Computed values

GAM gives La8Ga6AlTl (space group Fmm2) a density of states within about 0.4 eV of the Fermi level of 1.474 states/eV per atom. PBEsol predicts that Ca2TiPt3Si4 (space group C222, #21) has a density of states within about 0.4 eV of the Fermi level of 0.483 states/eV per atom. SG4 predicts that Nb5Ru (space group C2/m, #12) has a density of states within about 0.4 eV of the Fermi level of 0.820 states/eV per atom. optB88-vdW predicts that MgZr6Al (space group P4/mmm, #123) has a density of states within about 0.4 eV of the Fermi level of 0.989 states/eV per atom. optB88-vdW predicts that N(i)^× in Nb2Ge (space group I4/mcm, #140) (24-atom supercell) has a density of states within about 0.4 eV of the Fermi level of 0.667 states/eV per atom. HSE06 predicts that Cl substituting for Se (next to 2 Ga and 2 In) in In3Ga3Se8 (space group R-3m) (1 in 16) (remark: doubtful: the cells may differ in a second way, such as a distortion that only some of them made, so their differences needn't come from the stated change) has a density of states within about 0.4 eV of the Fermi level of 0.141 states/eV per atom. r²SCAN+rVV10 gives Zr(Sc) (site 2 of 4) in Sc6CoAg2 (space group Amm2, #38) (site fraction 1/18) a density of states within about 0.4 eV of the Fermi level of 1.269 states/eV per atom. PBEsol predicts that C(i)^× in HfRh6Sb (space group P4/mmm, #123) (32-atom supercell) has a density of states within about 0.4 eV of the Fermi level of 0.673 states/eV per atom. PBEsol gives Va(Ga)^× (8-fold site) in AgGa6 (space group P4/mmm, #123) (28-atom supercell) a density of states within about 0.4 eV of the Fermi level of 0.385 states/eV per atom. LDA predicts that YAu6Al (space group C2/m) has a density of states within about 0.4 eV of the Fermi level of 0.305 states/eV per atom. HSE06 gives Ta5Mo3 (space group Pmm2, #25) a density of states within about 0.4 eV of the Fermi level of 0.753 states/eV per atom. HSE06+D3(BJ) gives TaNb2MoS8 (space group P-6m2, #187) a density of states within about 0.4 eV of the Fermi level of 0.184 states/eV per atom, a spin polarisation near the Fermi level of -64.41 % and a largest spin moment on one atom of 0.617 μB. PBEsol gives Ir(W)^× (site 3 of 5) in W5MoIr5Cu (space group Pm, #6) (24-atom supercell) a density of states within about 0.4 eV of the Fermi level of 0.611 states/eV per atom. PBEsol gives Va(O)^× (site 2 of 3) in Mn3TeO8 (space group C2/m, #12) (36-atom supercell) (remark: not the ground state; doubtful: the cell isn't fully relaxed) a density of states within about 0.4 eV of the Fermi level of 0.329 states/eV per atom, a spin polarisation near the Fermi level of -2.11 %, a net spin moment of the cell of 28.95 μB and a largest spin moment on one atom of 3.208 μB. TASK predicts that Ti(Sc) in Sc4Zr (space group C2/m, #12) (site fraction 1/24) has a density of states within about 0.4 eV of the Fermi level of 1.296 states/eV per atom. r2SCAN predicts that TaW3Se5Te3 (space group Pm, #6) has a density of states within about 0.4 eV of the Fermi level of 0.272 states/eV per atom. LDA predicts that Va(Ir)^× in IrRhNiAl3 (space group P3m1, #156) (36-atom supercell) has a density of states within about 0.4 eV of the Fermi level of 0.453 states/eV per atom. N12 predicts that Sb(Co) in L21 Co2FeSi (site fraction 1/16) has a density of states within about 0.4 eV of the Fermi level of 1.237 states/eV per atom, a spin polarisation near the Fermi level of -67.66 % and a largest spin moment on one atom of 2.611 μB. HISS gives a neutral He interstitial in Ba5Ca (space group P4/mmm) (24-atom cell) a density of states within about 0.4 eV of the Fermi level of 1.181 states/eV per atom. r2SCAN gives Va(O)^× (site 5 of 8) in TiHf2NbO8 (space group Pmm2, #25) (24-atom supercell) a density of states within about 0.4 eV of the Fermi level of 0.204 states/eV per atom. BLYP gives a neutral W vacancy (next to 5 Ge and 5 Si) in WGeSi (space group I4mm) (36-atom cell) a density of states within about 0.4 eV of the Fermi level of 0.234 states/eV per atom. BEEF-vdW predicts that VIrRhCo (space group P2/m, #10) has a density of states within about 0.4 eV of the Fermi level of 0.881 states/eV per atom. r²SCAN+SOC predicts that ordered SnS0.75Se0.5Te0.75 (space group P3m1, #156) has a density of states within about 0.4 eV of the Fermi level of 0.222 states/eV per atom. HSE06 gives ordered Ta0.4Nb0.6Ru (space group P2/m, #10) a density of states within about 0.4 eV of the Fermi level of 0.422 states/eV per atom. r2SCAN gives Pt substituting for Pd (next to 1 Bi, 7 Pd and 3 Se) in Pd4BiSe (space group C2/m) (1 in 16) a density of states within about 0.4 eV of the Fermi level of 0.476 states/eV per atom. vdW-DF2 predicts that Li substituting for Ag in AgCu5Zn4 (space group P4/mmm) (1 in 4) has a density of states within about 0.4 eV of the Fermi level of 0.291 states/eV per atom. HSE06 predicts that Pb substituting for Ni in NiSi2 (space group Fm-3m) (1 in 16) has a density of states within about 0.4 eV of the Fermi level of 0.267 states/eV per atom. vdW-DF3-opt2 gives ordered YGa1.5Al1.5 (space group Pmmm, #47) a density of states within about 0.4 eV of the Fermi level of 0.360 states/eV per atom. PBEsol gives YAu5 (space group F-43m, #216) a density of states within about 0.4 eV of the Fermi level of 0.469 states/eV per atom. MS-B86bl predicts that S substituting for C in Ta2GaC MAX phase (space group P63/mmc) (1 in 8) has a density of states within about 0.4 eV of the Fermi level of 0.398 states/eV per atom. WC gives P(S) (4-fold site) in covellite copper(II) sulfide (16.7% P-doped) a density of states within about 0.4 eV of the Fermi level of 0.335 states/eV per atom. PBEsol predicts that La3Y5S8 (space group R-3m, #166) has a density of states within about 0.4 eV of the Fermi level of 0.483 states/eV per atom.